Formula; Symmetry; Case; Functional; Remark; Atomic spin population (Voronoi partitioning) [electrons]
monoclinic HfO2; P21/c; Si on Hf's site next to Y on Hf's site, charge 0, spin 1/2, about C1 symmetry, nucleus: Y with 7 O at 2.14 to 2.77 Å, part of the defect, 4.58 Å from the atom with the most spin; DD-PBE0 on HSE06 geometries; a lower, rearranged state exists; 0.003
4H-silicon carbide; -; Ga–vacancy complex (Ga(Si)–v(C)), 4H polytype, charge 0, spin 1/2, on the hexagonal site of Si and the quasi-cubic site of C, about Cs symmetry, nucleus: Si with 3 C at 1.87 to 1.91 Å, 3.19 Å from the atom with the most spin, mean of 2 alike; DD-PBE0 on HSE06 geometries; -; 0.103
diamond cubic Si; Fd-3m; Zn on Si's site next to interstitial Ni, charge -1, spin 1/2, about Cs symmetry, nucleus: Si with 4 Si at 2.33 to 2.36 Å, 4.52 Å from the atom with the most spin, mean of 2 alike; PBEsol on HSE06 geometries; -; 0.022
C-type yttrium oxide; -; oxygen–yttrium divacancy (v(O)–v(Y)), charge 0, spin 1/2, on the Y site with 6 O at a mean 2.28 Å, about C1 symmetry, nucleus: Y with 6 O at 2.19 to 2.32 Å, 2.28 Å from the atom with the most spin; DD-PBE0 on HSE06 geometries; this charge is never the stable one; -0.010
diamond-cubic Ge; Fd-3m; In on Ge's site next to S on Ge's site, at the measured lattice, charge 0, spin 1/2, about C3v symmetry, nucleus: Ge with 4 Ge at 2.45 to 2.46 Å, 2.45 Å from the atom with the most spin, mean of 6 alike; DD-PBE0 on HSE06 geometries; "the cell is far too small for this state; sensitive to the k-mesh"; 0.014
HfZrO4; Pc; La on Zr's site next to W on Hf's site, polar orthorhombic phase, Hf and Zr in alternate (001) planes, charge -3, spin 1, about C1 symmetry, nucleus: W with 6 O at 2.07 to 2.29 Å and 1 Zr at 2.85 Å, part of the defect and with the most spin; r²SCAN on HSE06 geometries; -; 1.459